Crystal & Symmetry & Theory & E(VB) − E(VB−1) [eV] \\
\hline
TeOF₂ & Pca2₁ & r2SCAN+rVV10 & 0.00 \\
C₂₂H₁₆O₂ & Pc & r2SCAN+rVV10 & 0.24 \\
Cs₃Rb₂ReO₆ & C2/m & DFT (r2SCAN) & 0.01 \\
C16H13NO5S2Se & P21 & r2SCAN+rVV10 & 0.00 \\
NaAgBi₂S₄ & I4̄m2 & DFT (r2SCAN) & 0.20 \\
RbCeAgSe3 & Cmcm & r2SCAN+rVV10 & 0.00 \\
InSiP₃ & Pnma & DFT (r2SCAN) & 0.19 \\
lithium astatide & P6₃mc & r2SCAN+rVV10 & 0.00 \\
GeSi₂O₆ & C2/c & DFT (r2SCAN) & 0.18 \\
BaPb₃Te₄ & Cmmm & r2SCAN+rVV10 & 0.04 \\
LaZrTa3O11 & C2 & DFT (r2SCAN) & 0.00 \\
RbPSe₂S & Immm & r2SCAN+rVV10 & 0.15 \\
ordered Cs₀.₅K₀.₃₇₅Li₀.₁₂₅Br & R3̄m & r2SCAN+rVV10 & 0.00 \\
K₂AsOF₅ & I4mm & DFT (r2SCAN) & 0.00 \\
K₅AuSb₂ & R3̄m & r2SCAN+rVV10 & 0.00 \\
Rb₂PdF₆ & Fm3̄m & DFT (r2SCAN) & 0.00 \\